Simulation summary

PBEsol run on monoclinic Ge1 N4 Si2 in P21/m, No. 11, neutral nitrogen vacancy (site 3 of 4), 28-site supercell (remark: doubtful) finished: cell spin magnetic moment = 0.499 μ_B, largest on-site spin moment = 0.090 μ_B
PBEsol run on monoclinic YNbO4 (yttrium niobate) in P21, No. 4, neutral niobium vacancy, 24-site supercell finished: cell spin magnetic moment = 1 μ_B, largest on-site spin moment = 0.492 μ_B
PBEsol run on SiO2 in C2, N substituting for O (site 5 of 5), 1 in 24 finished: cell spin magnetic moment = 1 μ_B, largest on-site spin moment = 0.534 μ_B
PBE run on SnSiS2Se2 in C2, Ga substituting for Si, under +3% of biaxial strain in the (001) plane ({110} on the underlying tetragonal axes), 1 in 5 (remark: doubtful: the moment doesn't fit the electron count, so bands are partly filled on this k-mesh) finished: cell spin magnetic moment = 0.741 μ_B, largest on-site spin moment = 0.207 μ_B
r2SCAN+D3(BJ) run on monoclinic Bi1 Sb3 Se2 Te4 in Cm, No. 8, neutral antimony on the selenium site (6-fold site), 30-site supercell (remark: doubtful: the moment doesn't fit the electron count, so bands are partly filled on this k-mesh) finished: cell spin magnetic moment = 0.508 μ_B, largest on-site spin moment = 0.051 μ_B
PBE run on n = 2 Ruddlesden–Popper Sr3Ti2O7, substitutional nitrogen impurity at the oxygen site (site 3 of 3), 7.14% N-doped finished: cell spin magnetic moment = 1 μ_B, largest on-site spin moment = 0.555 μ_B
r²SCAN run on α-cesium chloride, neutral cesium vacancy, 32-site supercell finished: cell spin magnetic moment = 0.972 μ_B, largest on-site spin moment = 0.070 μ_B
AM05 run on rhombohedral Ge5 Si9 in R3m, No. 160, substitutional bismuth impurity at the germanium site (site 3 of 5), 20% Bi-doped (remark: doubtful) finished: cell spin magnetic moment = 0.266 μ_B, largest on-site spin moment = 0.104 μ_B
PBEsol run on BeO in P42/mnm, N substituting for O, 12.5% N finished: cell spin magnetic moment = 1 μ_B, largest on-site spin moment = 0.497 μ_B
PBEsol run on hexagonal C2 Si1 Ti1 in P63mc, No. 186, substitutional scandium impurity at the titanium site, sublattice concentration 1/8 (remark: doubtful) finished: cell spin magnetic moment = 0.113 μ_B, largest on-site spin moment = 0.020 μ_B
mBJ run on MgC2 in I4/mmm, B substituting for C, 1 in 16 finished: cell spin magnetic moment = 1 μ_B, largest on-site spin moment = 0.477 μ_B
PBE run on orthorhombic ordered AlAs0.75Sb0.25 in Pmm2, No. 25, substitutional tellurium impurity at the antimony site, sublattice concentration 1/4 (remark: doubtful) finished: cell spin magnetic moment = 0.054 μ_B, largest on-site spin moment = 0.006 μ_B